Calculated properties

Crystal & Symmetry & System & Method & Remark & Result \\
\hline
CaIn2P2 & P63/mmc & - & r²SCAN with spin–orbit coupling & The undoped crystal's own electrons and holes change the coefficient by 10 μV/K or more up to 10¹⁸ per cm³ at 900 K, and the second set's often at heavier doping and lower temperature too. Those values hang on the gap, and on giving electrons and holes the same relaxation time. r2SCAN usually makes a gap too narrow. HSE06 gives these bands a gap of 1.12 eV & intrinsic a-axis thermopower at 600 K -343 μV/K; intrinsic a-axis thermopower at 900 K -263 μV/K; intrinsic Seebeck coefficient along the c axis at 600 K 347 μV/K; intrinsic Seebeck coefficient along the c axis at 900 K 271 μV/K \\
Mg31NiO32 & #221 & at 300 kelvin & r²SCAN+U & - & median mean free path of heat carriers 220 nm; median group velocity of heat-carrying phonons 6.2 km s⁻¹; median lifetime of the phonons responsible for heat conduction 37 ps \\
InCrTeO6 & #163 & at 300 kelvin & r²SCAN+U & - & lattice thermal conductivity 17 W m-1 K-1; lattice thermal conductivity κ_pure of isotopically pure material 18 W m-1 K-1; κL at 100 nm grain size 8.9 W m-1 K-1; phonon thermal diffusivity Dph 6.7 mm²/s; CV 2.60 MJ/(m³ K); specific-heat-weighted anharmonic phonon linewidth in percent of frequency 0.76 \\
BaSc2S4 & #63 & at 300 kelvin & r²SCAN & - & cubic force at classical thermal amplitudes (% of harmonic) 18; Γ_4ph as a percentage of Γ_total for heat-carrying phonons 7; coherence contribution to lattice thermal conductivity in percent 8 \\